crystal  space group  system  functional  result
TiWNb2Si4  Pmm2  -  optPBE-vdW  electronic density of states near the Fermi level (within about 0.4 eV) 0.541 states/eV per atom
Ir3Hf2Mg  P4/mmm  (101)-oriented surface, 15.0 Å film  MS0  electronic density of states near the Fermi level (within about 0.2 eV) 0.447 states/eV per atom
Cu2CaSrP2  P-3m1  (11-20)-oriented surface, 8.0 Å film  N12  CBM depth below vacuum 2.3 eV
Mo4NbTa2Ti  R-3m  (11-20)-oriented surface, 4.5 Å film  MACE-MPA-0 (machine-learned potential)  γ_surf 2.3 J/m²
NiIrY2  Amm2  -  PBEsol  enthalpy of formation -0.6 eV/atom
CoOsBaO6  P312  -  r2SCAN+rVV10  CBM effective mass 1.59 m_0
SnFeRuZr  F-43m  (110)-oriented surface, 11.1 Å film  r2SCAN+rVV10  electronic density of states near the Fermi level (within about 0.2 eV) 0.589 states/eV per atom; spin polarization near the Fermi level 14.13 %; maximum local spin moment 2.662 μB
Be2HgZnTe4  P3m1  Sb substituting for Te (next to 1 Be and 3 Zn), 1 in 16  r2SCAN  lattice parameter along the a axis 4.193 Å; c lattice constant 14.18 Å; average nearest-neighbor distance at the 4-coordinate dopant site 2.510 Å; ΔV_atom/V_atom -0.522 %
Ga4CdSb4S  R3m  (11-20)-oriented surface, 8.6 Å film  HSE06  average nearest-neighbor distance ⟨dNN⟩ 2.559 Å; extent of the slab's atomic coordinates along the surface normal 7.172 Å; shortest interatomic distance d_min 2.236 Å
GaZn2Au  P4/mmm  (110)-oriented surface, 4.9 Å film  r2SCAN  electronic density of states near the Fermi level (within about 0.2 eV) 0.285 states/eV per atom
ZrHfPb2O6  R-3  -  HSE06+BSE  median ħω of optical transitions 6.095 eV
AlGaHgS3Se  P1  -  r2SCAN  lattice parameter along the a axis 5.626 Å; b lattice parameter 5.681 Å; c lattice constant 6.475 Å; D_calc 4.745 g/cc; average nearest-neighbor distance ⟨dNN⟩ 2.328 Å; mean Hg–neighbor distance (4 nearest neighbors) 2.597 Å